Calculated properties

## orthorhombic CH2ClI in Pna21
r2SCAN+rVV10 results
distance to the next valence band: 0.00 eV

## C16H11ClN2O4 in P-1
r2SCAN+rVV10 results
distance to the next valence band: 0.00 eV

## rhombohedral HfP2Se6 in R3
r2SCAN+rVV10 results
distance to the next valence band: 0.22 eV

## monoclinic CsO8PSb2 in C2/m
DFT (r2SCAN) results
distance to the next valence band: 0.00 eV

## trigonal Br6Pb2Ra in P-31m
r2SCAN+rVV10 results
distance to the next valence band: 0.16 eV

## orthorhombic LiNaTe in Pnma
r2SCAN+rVV10 results
distance to the next valence band: 0.03 eV

## orthorhombic GaLa3OS5 in Pnma
DFT (r2SCAN) results
distance to the next valence band: 0.19 eV

## monoclinic F5KTh in C2/c
DFT (r2SCAN) results
distance to the next valence band: 0.01 eV

## CsNa3PbO4 in P-1
DFT (r2SCAN) results
distance to the next valence band: 0.00 eV

## trigonal CaO6TeTi in P-31c
DFT (r2SCAN) results
distance to the next valence band: 0.00 eV

## tetragonal Br5Rb2STa in I4mm
r2SCAN+rVV10 results
distance to the next valence band: 0.00 eV

## monoclinic BiCl4Rb in C2/c
r2SCAN+rVV10 results
distance to the next valence band: 0.14 eV

## Cs2SbBr5 in I4mm
r2SCAN+rVV10 results
distance to the next valence band: 0.63 eV

## triclinic Ge4NaO13Pr3 in P-1
DFT (r2SCAN) results
distance to the next valence band: 0.20 eV

## triclinic O7TaY3 in P1
DFT (r2SCAN) results
distance to the next valence band: 0.02 eV

## monoclinic Dy3NTe3 in P21/c
r2SCAN+rVV10 results
distance to the next valence band: 0.22 eV

## trigonal O8Rb3TlV2 in P-3m1
DFT (r2SCAN) results
distance to the next valence band: 0.00 eV

## triclinic As3IrO9 in P-1
DFT (r2SCAN) results
distance to the next valence band: 0.03 eV

## rhombohedral In2MgO6Ti in R3
DFT (r2SCAN) results
distance to the next valence band: 0.00 eV

## Tb3YS6 in R-3
r2SCAN+rVV10 results
distance to the next valence band: 0.00 eV

## monoclinic F8Hg2KTl in P2/m
DFT (r2SCAN) results
distance to the next valence band: 0.00 eV

## RbAlW2O8 in P-3m1
DFT (r2SCAN) results
distance to the next valence band: 0.02 eV

## monoclinic CeKLiSe3 in P21/m
r2SCAN+rVV10 results
distance to the next valence band: 0.07 eV

## monoclinic KRbSe5 in Cm
r2SCAN+rVV10 results
distance to the next valence band: 0.86 eV

## triclinic C13H12F3N5 in P-1
r2SCAN+rVV10 results
distance to the next valence band: 0.20 eV

## triclinic C28H36S2 in P-1
r2SCAN+rVV10 results
distance to the next valence band: 0.40 eV

## Ba4BiSbO8 in Cmmm
DFT (r2SCAN) results
distance to the next valence band: 1.68 eV

## C12H12Na2O14Rb2 in P-1
r2SCAN+rVV10 results
distance to the next valence band: 0.03 eV

## monoclinic GePSb in Pm
r2SCAN+rVV10 results
distance to the next valence band: 0.20 eV

## trigonal Br6KRbZr in P-31c
r2SCAN+rVV10 results
distance to the next valence band: 0.00 eV

## monoclinic GaH4ISr in C2/m
DFT (r2SCAN) results
distance to the next valence band: 0.28 eV

## monoclinic PmS6Tb3 in P21/m
DFT (r2SCAN) results
distance to the next valence band: 0.35 eV